Computed values

compound  system  method  remark  result
tetragonal PbZr0.5Ti0.5O3(001) thin film (space group P4mm) with platinum (001) top and bottom electrodes shorted together  16 cation planes thick, ending in (Zr,Ti)O2 below and PbO above, ordered alloy, fcc Pt strained to fit the film, abrupt single-domain model, polarized away from the top interface, planes counted from the interface that the polarization points away from  r²SCAN+rVV10  not checked against measurements  DOS at the Fermi level in cation layer 7 2e-05 per eV per cation; DOS at the Fermi level in cation layer 8 3.4e-06 per eV per cation; DOS at the Fermi level in cation layer 9 2.5e-06 per eV per cation; DOS at the Fermi level in cation layer 10 1.1e-05 per eV per cation; DOS at the Fermi level in cation layer 11 1.6e-05 per eV per cation; DOS at the Fermi level in cation layer 12 0.00020 per eV per cation
wurtzite-phase Ga0.67Sc0.33N (0001) layer between two grounded W-terminated WN (0001) contacts  8 cation planes thick, ordered alloy with zigzag chains of the rarer cation, NiAs-type WN strained to fit the film, single domain, planes counted from the interface that the polarization points away from  r²SCAN+rVV10  not checked against measurements; an interface reacted  DOS at the Fermi level in cation layer 7 0.014 per eV per cation; DOS at the Fermi level in cation layer 8 0.083 per eV per cation
a shorted capacitor of polar (Pca21) Hf0.5Zr0.5O2 (001) between Ti-ended TiN(111) electrodes  8 cation planes thick, ordered alloy, rock-salt TiN strained to fit the film, abrupt single-domain model, polarization counted from cubic fluorite, with Mo in place of the metal of the electrode's first plane at its top interface, polarized away from the top interface, planes counted from the interface that the polarization points away from  r²SCAN+rVV10  not checked against measurements; the film became distorted at an interface  DOS at the Fermi level in cation layer 7 0.049 per eV per cation; DOS at the Fermi level in cation layer 8 0.31 per eV per cation
short-circuited TiN(111)/Al0.67Sc0.33N(0001)/TiN(111) capacitor with a wurtzite film and Ti-terminated electrodes  8 cation planes thick, ordered alloy with zigzag chains of the rarer cation, rock-salt TiN strained to fit the film, abrupt single-domain model, with Nb in place of the metal of the electrode's first plane at its top interface, polarized away from the top interface, planes counted from the interface that the polarization points away from  r²SCAN+rVV10  not checked against measurements; the electrode is strained by up to 5.6%  DOS at the Fermi level in cation layer 7 0.0083 per eV per cation; DOS at the Fermi level in cation layer 8 0.034 per eV per cation
short-circuited HfN(111)/Al0.75Y0.25N(0001)/HfN(111) capacitor with a wurtzite film and N-terminated electrodes  8 cation layers thick, ordered alloy with zigzag minority-cation chains, rocksalt HfN strained to match the film, abrupt interfaces, single domain, layers numbered from the interface the polarization points away from  r²SCAN+rVV10  not checked against measurements; an electrode reconstructed  DOS at the Fermi level in cation layer 7 0.00041 per eV per cation; DOS at the Fermi level in cation layer 8 0.0045 per eV per cation
tetragonal P4mm PbTiO3(001) slab between two Ni-terminated NiAl(001) contacts held at the same potential  16 cation planes thick, ending in TiO2 below and PbO above, CsCl-type NiAl strained to fit the film, abrupt single-domain model, polarized away from the top interface, planes counted from the interface that the polarization points away from  r²SCAN+rVV10  not checked against measurements  DOS at the Fermi level in cation layer 7 1.9e-05 per eV per cation; DOS at the Fermi level in cation layer 8 5.5e-05 per eV per cation; DOS at the Fermi level in cation layer 9 0.00013 per eV per cation; DOS at the Fermi level in cation layer 10 0.0045 per eV per cation; DOS at the Fermi level in cation layer 11 0.0012 per eV per cation; DOS at the Fermi level in cation layer 12 0.15 per eV per cation
shorted capacitor with a tetragonal BaTiO3 (001) ferroelectric layer (P4mm) on SrRuO3(001) with SrO termination and under Ir(001)  17 cation planes thick, ending in TiO2, cubic perovskite SrRuO3 and fcc Ir strained to fit the film, abrupt single-domain model, polarized away from the top interface, reached by spontaneous reversal from the opposite polarity, planes counted from the interface that the polarization points away from  r²SCAN+rVV10  not checked against measurements  DOS at the Fermi level in cation layer 7 4.4e-05 per eV per cation; DOS at the Fermi level in cation layer 8 5.3e-07 per eV per cation; DOS at the Fermi level in cation layer 9 5.7e-06 per eV per cation; DOS at the Fermi level in cation layer 10 1.2e-07 per eV per cation; DOS at the Fermi level in cation layer 11 1.7e-05 per eV per cation; DOS at the Fermi level in cation layer 12 1.1e-06 per eV per cation
short-circuited TiC(111)/Pca2_1-HfO2(001)/TiC(111) heterostructure with each electrode terminated by its Ti plane  8 cation planes across the film, misfit taken up by straining the rock-salt TiC, abrupt single-domain approximation, P measured from cubic fluorite, planes indexed from the interface at the tail of P  r²SCAN+rVV10  not checked against measurements; the film became distorted at an interface  DOS at the Fermi level in cation layer 7 0.066 per eV per cation; DOS at the Fermi level in cation layer 8 0.36 per eV per cation
a shorted capacitor of polar (Pca21) Hf0.5Zr0.5O2 (001) between O-ended RuO2(100) electrodes  8 cation planes thick, ordered alloy, rutile RuO2 strained to fit the film, abrupt single-domain model, polarization counted from cubic fluorite, with 1 O added for each outermost cation at its top interface, polarized away from the top interface, planes counted from the interface that the polarization points away from  r²SCAN+rVV10  not checked against measurements  DOS at the Fermi level in cation layer 7 0.0025 per eV per cation; DOS at the Fermi level in cation layer 8 0.049 per eV per cation